Calculated properties

CsAuS (space group Cmcm), Sb-for-S substitution, 1 of 8 replaced by r²SCAN → total spin magnetic moment of the cell 1 Bohr magnetons, largest atomic spin magnetic moment 0.293 Bohr magnetons
SrMgZn₂Ge₂ (space group P3̄m1), neutral Ge self-interstitial, 24-atom host supercell by GGA-PBEsol → largest displacement magnitude among host-lattice atoms 1.139 Å
RbMoPO₅Cl (space group P4/nmm), (100)-oriented surface, film 6.5 angstroms in thickness by SOGGA → magnetic moment per atom 0.1 μB per atom
MgCdZn₂Se₄ (space group Cm) by r2SCAN+D3(BJ)-ATM → mh* (harmonic average over directions) 0.351 m₀
RuAsSe (space group P21/c), (100) surface, 11.2 Å film by GGA-PBEsol → valence band maximum below the vacuum level 5.1 eV
YMnCo₄ (space group F4̄3m), Re-for-Mn substitution, 1 of 4 replaced by PBEsol+DMFT → largest persistent d-electron local moment in the paramagnet 3.826 Bohr magnetons, largest instantaneous d-electron local moment 3.929 Bohr magnetons
MgHg2SSe2 (space group Cmc21), (110) surface, 12.6 Å film by HSE12 → valence band maximum below the vacuum level 6.4 eV
UAsSb (space group P4/nmm), neutral Sb antisite on the As site, 24-atom simulation cell, with respect to the elemental phases by GGA-PBEsol → formation energy E_f 1.1 eV
Mg₄SiGeSe₈ (space group F4̄3m) by PBEsol+D3 (remark: doubtful: it includes the strain energy of another functional's geometry) → ΔEf -0.8 eV per atom
TiTaSi (space group P4/nmm) by HSE → density of states within about 0.2 eV of the Fermi energy 0.406 states/eV per atom
MgRh₃B (space group Amm2), neutral Mg antisite on the Rh site (14-fold site), 30-atom simulation cell, with respect to the elemental phases by MACE-MPA-0 (machine-learned potential) → formation energy E_f 0.4 eV
ordered Sc₀.₇₅In₀.₂₅N (space group I4/mmm) by GGA-PBEsol → ΔEf -1.5 eV per atom
Cu₂CrSe₄ (space group I4̄2m), free-standing 2D crystal, 1-layer slab by r2SCAN+rVV10 → valence band maximum below the vacuum level 5.1 eV
CdZn2Se3 (space group I-4m2), neutral Zn interstitial, 30-atom cell, from the pure elements by PBEsol+D3(BJ) (remark: doubtful: it includes the strain energy of another functional's geometry) → formation energy E_f 2.3 eV
Ga₂AlN₂P (space group Imm2), (100)-oriented surface, film 5.1 angstroms in thickness by PBEsol+D3(BJ) (remark: doubtful: it includes the strain energy of another functional's geometry) → E_surf 1.7 J/m²
Zr₃NbSe₈ (space group R3̄m), free-standing 2D crystal, 2L by r2SCAN+D3(BJ) → density of states within about 0.2 eV of the Fermi energy 0.383 states/eV per atom